Mg2LaTaO6 (R-3) (+3% strain applied along the [11-20] axis) was studied in PET-MAD-S 1.6 (machine-learned potential), where its E_strain equals 7.737 meV/atom and its uniaxial stress (+ tensile, − compressive) equals 6.512 GPa.

CI4 (I-42m) (+1.6% strain applied along the [110] axis) was studied in rev-vdW-DF2, where its E_strain equals 0.318 meV/atom and its uniaxial stress (+ tensile, − compressive) equals 0.204 GPa.

Within DFT-PBEsol, Ga6P2AsSb3 (P3m1) ((0001) in-plane biaxial strain of +2%) is found to have an E_strain of 8.231 meV/atom and an average in-plane stress (σxx + σyy)/2 (tensile > 0) of 2.560 GPa.

Within DFT (r2SCAN), Co7Pt (Fm-3m) (+3% (001) biaxial strain, out-of-plane dimension fixed) (remark: doubtful) is found to have an E_strain of 25.57 meV/atom.

RuPt (P4/mmm) ([001], [100] shear strain component = +3.38%) was studied in PET-OMAD-S (machine-learned potential), where its E_strain equals 9.983 meV/atom and its shear stress σs equals 6.690 GPa.

Within DFT-PBEsol, Chevrel-phase Mo3S4 ([11-20], [0001] shear strain component = +3%) is found to have an E_strain of 2.061 meV/atom and a shear stress σs of 1.190 GPa.

α-PbO2-type GeO2 (Pbcn) (-3% biaxial strain in the (010) plane, other dimensions held) was studied in DFT (LDA), where its E_strain equals 32.09 meV/atom and its average in-plane stress (σxx + σyy)/2 (tensile > 0) equals -20.00 GPa.

Within SOGGA, Ag2CdGeSe3Te (Cm) (+0.5% strain applied along the [100] axis) is found to have an E_strain of 0.084 meV/atom and a uniaxial stress (+ tensile, − compressive) of 0.218 GPa.

Within PET-OMat-S (machine-learned potential), Mn2Ga3 (P-3m1) ((0001) in-plane biaxial strain of -1.2%) is found to have an E_strain of 2.945 meV/atom and an average in-plane stress (σxx + σyy)/2 (tensile > 0) of -2.639 GPa.

tetragonal CaTiO3 (-2.25% strain applied along the [001] axis) was studied in rigid-ion Morse (force field), where its E_strain equals 4.293 meV/atom and its uniaxial stress (+ tensile, − compressive) equals -5.546 GPa.

Ca3SiO (Imma) (+1% strain applied along the [100] axis) was studied in MACE-MPA-0+D3(BJ) (machine-learned potential), where its E_strain equals 0.715 meV/atom and its uniaxial stress (+ tensile, − compressive) equals 1.091 GPa.

CaCdNb4O12 (C2/m) (-1.5% strain along [010], no Poisson relaxation) was studied in DFT (r2SCAN), where its E_strain equals 2.878 meV/atom and its uniaxial stress (+ tensile, − compressive) equals -4.283 GPa.

Within SevenNet-l3i5 (machine-learned potential), LaPtPdIn2 (P4/nmm) ([110], [001] shear strain component = +0.75%) is found to have an E_strain of 0.038 meV/atom and a shear stress σs of 0.083 GPa.

W4S4Te3Se (Cm) (-0.8% strain applied along the [010] axis) was studied in r2SCAN+D3(BJ), where its E_strain equals 0.870 meV/atom and its uniaxial stress (+ tensile, − compressive) equals -1.629 GPa.

Within GFN1-xTB (tight binding), Pb7SnSe8 (Fm-3m) ((001) in-plane biaxial strain of +1%) is found to have an E_strain of 4.426 meV/atom and an average in-plane stress (σxx + σyy)/2 (tensile > 0) of 2.731 GPa.

Ba2MgS2Br2 (I4/mmm) (+1.2% biaxial strain in the (001) plane) was studied in DFT (LDA), where its E_strain equals 2.148 meV/atom and its average in-plane stress (σxx + σyy)/2 (tensile > 0) equals 1.100 GPa.

NaCaLuH6 (P-6) (+1.6% (11-20) biaxial strain, out-of-plane dimension fixed) was studied in BEEF-vdW, where its E_strain equals 1.830 meV/atom and its average in-plane stress (σxx + σyy)/2 (tensile > 0) equals 1.842 GPa.

Within DFT (r2SCAN), CoPtNi2Si4 (Pm) (+2% strain applied along the [100] axis) (remark: doubtful) is found to have an E_strain of 2.867 meV/atom.

CuNbO3 (C2/m) (+4.5% strain applied along the [100] axis) was studied in SevenNet-0 (machine-learned potential), where its E_strain equals 4.666 meV/atom and its uniaxial stress (+ tensile, − compressive) equals 2.396 GPa.

Within DFT (LDA), SnBr2 (Pnma) (-1.5% uniaxial strain along [001]) is found to have an E_strain of 0.244 meV/atom and a uniaxial stress (+ tensile, − compressive) of -0.183 GPa.

YScN2 (C2) (+2% (010) biaxial strain, out-of-plane dimension fixed) was studied in DFT (r2SCAN), where its E_strain equals 14.04 meV/atom and its average in-plane stress (σxx + σyy)/2 (tensile > 0) equals 8.533 GPa.

Fe5Pt4Ni (Pmmm) (+3.6% (001) biaxial strain, out-of-plane dimension fixed) was studied in MACE-MPA-0 (machine-learned potential), where its E_strain equals 45.38 meV/atom and its average in-plane stress (σxx + σyy)/2 (tensile > 0) equals 14.03 GPa.

Within SevenNet-l3i5 (machine-learned potential), La4Ni3PtO10 (P-1) (-3% biaxial strain in the (001) plane) is found to have an E_strain of 12.33 meV/atom and an average in-plane stress (σxx + σyy)/2 (tensile > 0) of -5.032 GPa.

Cr5B3 (I4/mcm) ((001) in-plane biaxial strain of -1.5%) was studied in PET-MAD-S 1.6 (machine-learned potential), where its E_strain equals 6.634 meV/atom and its average in-plane stress (σxx + σyy)/2 (tensile > 0) equals -8.034 GPa.

Within DFT (r2SCAN), TaPt2Ni (I4/mmm) (+3% uniaxial strain along [001], other dimensions held) (remark: doubtful) is found to have an E_strain of 15.77 meV/atom.

Within PET-MAD-S 1.6 (machine-learned potential), Ga3B3As4Sb2 (P3m1) (-2.4% biaxial strain in the (0001) plane) is found to have an E_strain of 12.05 meV/atom and an average in-plane stress (σxx + σyy)/2 (tensile > 0) of -4.274 GPa.

Ag15P4S16Cl3 (I-43d) (+3% (110) biaxial strain, out-of-plane dimension fixed) was studied in r2SCAN+D3(BJ), where its E_strain equals 13.69 meV/atom and its average in-plane stress (σxx + σyy)/2 (tensile > 0) equals 3.227 GPa.

L12 TiCo3 (Pm-3m) (+2.4% uniaxial strain along [111]) was studied in CHGNet 0.3.0 (machine-learned potential), where its E_strain equals 3.074 meV/atom and its uniaxial stress (+ tensile, − compressive) equals 3.748 GPa.

Co (P4132) ((110) in-plane biaxial strain of -4.5%) was studied in EAM (force field), where its E_strain equals 39.26 meV/atom and its average in-plane stress (σxx + σyy)/2 (tensile > 0) equals -12.53 GPa.

NbGeC2 (P3m1) ((0001) in-plane biaxial strain of +2%) was studied in MACE-MPA-0 (machine-learned potential), where its E_strain equals 8.942 meV/atom and its average in-plane stress (σxx + σyy)/2 (tensile > 0) equals 5.187 GPa.

Al2SSe2 (I41md) (-3.6% strain applied along the [110] axis) was studied in SevenNet-0 (machine-learned potential), where its E_strain equals 1.294 meV/atom and its uniaxial stress (+ tensile, − compressive) equals -0.414 GPa.

Within r2SCAN+D3(BJ), CdAl2SnO6 (P-3m1) (-2% biaxial strain in the (0001) plane) is found to have an E_strain of 7.329 meV/atom and an average in-plane stress (σxx + σyy)/2 (tensile > 0) of -5.594 GPa.